First-principles data

Formula  Symmetry  Case  Functional  Remark  Result
wolframite-type magnesium molybdate  -  phosphorus incorporated on the magnesium sublattice, 1/4 substitution  HSE06  -  lattice constant a 4.630 Å; lattice constant b 5.848 Å; lattice constant c 4.884 Å; mean distance from the doped site to its 6 nearest neighbours 1.959 Å; change in volume per atom 1.548 %
Li2ZnGeS4  Pc  tin incorporated on the germanium sublattice, 1/4 substitution  HSE06  -  substitution energy 0.03 eV
Pd2Au3CuSn6  P-3m1  (10-10) slab, 7.2 Å thick  r2SCAN+SOC  -  density of states within about 0.2 eV of the Fermi level 0.475 states/eV per atom
Ti5Ir3  P63/mcm  neutral H interstitial, 32-atom cell  PBEsol  -  density of states within about 0.4 eV of the Fermi level 1.020 states/eV per atom
CaMg2AsSb  P3m1  neutral magnesium vacancy (7-fold site), 45-atom supercell, referenced to the pure elements  LDA  doubtful: it includes the strain energy of another functional's geometry  defect formation energy 2.53 eV
Sr3Ca4  -  (101)-oriented film, approximately 9 Å thick, {710} in cubic notation, with barium replacing the outermost calcium  PBEsol  -  mean distance to the nearest neighbour 3.859 Å; height between the outermost atoms 9.106 Å; distance from a replaced site to the nearest atom of the rest of the film 3.963 Å
InGaSSe  C2/m  -  LDA  -  calculated widest gap near the Fermi level 0.882 eV; calculated gap between filled and empty levels 0.882 eV
PdCuGaO4  Imma  -  MS-B86bl  -  calculated gap between filled and empty levels 0.169 eV
AgZnGaTe3  Cm  (010) slab, 6.5 Å thick  mTASK  -  electron affinity 3.30 eV
Pd3AuTe8  C2/m  neutral Au-on-Pd antisite (site 2 of 2), 36-atom cell  r2SCAN  -  density of states within about 0.4 eV of the Fermi level 0.485 states/eV per atom
FePtCu  Imm2  -  r2SCAN  -  density of states within about 0.2 eV of the Fermi level 0.470 states/eV per atom; mean Fermi velocity 5.470 10⁵ m/s; spin polarisation near the Fermi level -41.56 %; largest spin moment on one atom 3.158 μB
Pb3SnS3Se  R3m  (11-20) slab, 8.4 Å thick  HSE06  -  electron affinity 3.10 eV